Computed values

Task: estimate the rev-vdW-DF2//r²SCAN+rVV10 result for the reaction ZrI2* + F* + HI(g) → ZrI3* + HF(g) at a top Zr atom (originally bonded to already come out onto the surface, 6.4 Å from its site, and has 6 F) on fluorinated m-ZrO2(-111) with 18.0 F/nm² (1.33 nm² cell of a rebuilt version of the surface) (remark: not checked against measurements; a state may be metastable; the surface has many rebuilt forms, and lower ones may exist; the surface is metastable, as it has a lower form).
Answer: reaction energy for uptake of the ligand 0.37 eV

Q: What does HSE06-D3(BJ)//r²SCAN+rVV10 give for the reaction Hf* + F* + H2(g) → HfH* + HF(g) at a top Hf atom (originally bonded to already come out onto the surface, 6.3 Å from its site, and has 6 F) on fluorinated monoclinic HfO2(-111), with 18.3 F per nm² (in a rebuilt form of the surface, 1.31 nm² cell) (remark: not checked against measurements; the surface has many rebuilt forms, and lower ones may exist; the surface is metastable, as it has a lower form)?
A: The reaction energy for uptake of the ligand is 2.09 eV.

Task: estimate the ωB97M-V//r²SCAN+rVV10 result for the reaction Li* + F* + SiBr4(g) → LiBr* + SiFBr3(g) at a top Li atom (originally bonded to 5 F) on LiF(100) (1.18 nm² cell) (remark: not checked against measurements).
Answer: reaction energy for uptake of the ligand -0.26 eV

Q: What does RPBE//r²SCAN+rVV10 give for the reaction HfCl* + F* + HCl(g) → HfCl2* + HF(g) at a top Hf atom (originally bonded to 6 F) on amorphous form of HfOF2 (1.39 nm² supercell) (remark: not checked against measurements; one site of one small amorphous model)?
A: The reaction energy for uptake of the ligand is 0.69 eV.

Q: What does HSE06-D3(BJ)//r²SCAN+rVV10 give for the reaction Si* + F* + Si(CH3)3(OCH3)(g) → Si(OCH3)* + SiF(CH3)3(g) at a top Si atom (originally bonded to 3 O and 1 F) on α-cristobalite SiO2(101) with 4.9 F per nm² (1.63 nm² cell) (remark: not checked against measurements)?
A: The reaction energy for uptake of the ligand is -0.29 eV.

Task: estimate the rev-vdW-DF2//r²SCAN+rVV10 result for the reaction Mn(hfac)* + Cl* + Hhfac(g) → Mn(hfac)2* + HCl(g) at a top Mn atom (originally bonded to 5 Cl) on MnCl2(10-14) (1.58 nm² cell) (remark: not checked against measurements).
Answer: reaction energy for uptake of the ligand 0.05 eV

Q: What does rev-vdW-DF2//r²SCAN+rVV10 give for the reaction La* + Hacac(g) → La(acac)* + H* (on O) at a top La atom (originally bonded to 6 O) on bare hexagonal La2O3(0001) (1.20 nm² cell) (remark: not checked against measurements)?
A: The reaction energy for uptake of the ligand is -1.58 eV.

Task: estimate the r²SCAN+rVV10 result for the reaction Zr(OCH3)3* + F* + CH3OH(g) → Zr(OCH3)4* + HF(g) at a top Zr atom (originally bonded to 6 F) on beta-ZrF4 (100) (1.54 nm² supercell) (remark: not checked against measurements; a state may be metastable).
Answer: reaction energy for uptake of the ligand 0.54 eV

Q: What does RPBE//r²SCAN+rVV10 give for the reaction CoCl2(PMe3)* + PMe3(g) → CoCl2(PMe3)2* at the added Co atom (originally bonded to 3 Co) on Co(0001) with an adatom (1.31 nm² cell) (remark: not checked against measurements; a ligand lies nearer to the terrace than to the adatom; a state may be metastable)?
A: The reaction energy for uptake of the ligand is 0.13 eV.

Task: estimate the rev-vdW-DF2//r²SCAN+rVV10 result for the reaction Sn* + F* + Al(CH3)3(g) → Sn(CH3)* + AlF(CH3)2(g) at a top Sn atom (originally bonded to 5 O and 1 F) on fluorinated rutile SnO2(110) slab with 9.3 surface F per nm² (1.29 nm² supercell) (remark: not checked against measurements; a state may be metastable; sensitive to the slab's thickness).
Answer: reaction energy for uptake of the ligand -1.72 eV

Task: estimate the HSE06-D3(BJ)//r²SCAN+rVV10 result for the reaction In* + F* + HI(g) → InI* + HF(g) at a top In atom (originally bonded to 6 F) on InF3(01-12) (1.17 nm² cell) (remark: not checked against measurements).
Answer: reaction energy for uptake of the ligand -0.82 eV

Q: What does ωB97M-V//r²SCAN+rVV10 give for the reaction Y(NH3)* + NH3(g) → Y(NH3)2* at a top Y atom (originally bonded to 8 F) on YF3(010) slab (1.66 nm² supercell) (remark: not checked against measurements; a state may be metastable)?
A: The reaction energy for uptake of the ligand is 0.67 eV.

Q: What does RPBE//r²SCAN+rVV10 give for the reaction Hf* + F* + Ga(NMe2)3(g) → Hf(NMe2)* + GaF(NMe2)2(g) at a top Hf atom (originally bonded to 6 F) on amorphous form of HfF4 (1.39 nm² supercell) (remark: not checked against measurements; one site of one small amorphous model)?
A: The reaction energy for uptake of the ligand is 0.28 eV.

Q: What does HSE06-D3(BJ)//r²SCAN+rVV10 give for the reaction Al* + F* + SiCl4(g) → AlCl* + SiFCl3(g) at a top Al atom (originally bonded to 5 F) on α-AlF3(11-20) (1.39 nm² supercell) (remark: not checked against measurements)?
A: The reaction energy for uptake of the ligand is -0.25 eV.

Task: estimate the r²SCAN+rVV10 result for the reaction Al(OCH3)2* + CH3OH(g) → Al(OCH3)3* + H* (on O) at a top Al atom (originally bonded to 3 O) on clean (0001)-oriented α-Al2O3 slab (1.37 nm² supercell) (remark: not checked against measurements).
Answer: reaction energy for uptake of the ligand -2.44 eV

Q: What does r²SCAN+rVV10 give for the reaction ZnI* + F* + HI(g) → ZnI2* + HF(g) at a top Zn atom (originally bonded to 4 F and 1 O) on fluorinated wurtzite ZnO (10-10) surface with an F coverage of 11.9 nm⁻² (1.34 nm² supercell) (remark: not checked against measurements; a state may be metastable; the surface is metastable, as it has a lower form)?
A: The reaction energy for uptake of the ligand is -0.83 eV.